One Ne atom in organosilicate glass (SiCOH) with one methyl group to three Si (modelled as Si30C10O55H30) (at one cell's bottleneck, in a ring of 11 Si and 11 O atoms, centred 1.74 Å from the nearest atom of the undisturbed glass, closest contact Ne to H 2.16 Å, at the transition state) was studied in r2SCAN+rVV10 (remark: the glass is a bond-switching model), where its harmonic wavenumber ν̃ of the highest-frequency guest mode in a rigid glass matrix equals 250 cm⁻¹ and its 2nd highest harmonic frequency from the guest-only partial Hessian equals 90 cm⁻¹.
One Ne atom in Si₂N₂O in non-crystalline form (saddle point at the diffusion bottleneck in one simulation cell, ring of 5 Si + 4 N + 1 O, center 1.61 Å from the nearest unperturbed host atom, closest contact d(Ne–O) = 2.12 Å) was studied in r2SCAN+rVV10 (remark: a learned potential made the glass), where its harmonic wavenumber ν̃ of the highest-frequency guest mode in a rigid glass matrix equals 510 cm⁻¹ and its 2nd highest harmonic frequency from the guest-only partial Hessian equals 300 cm⁻¹.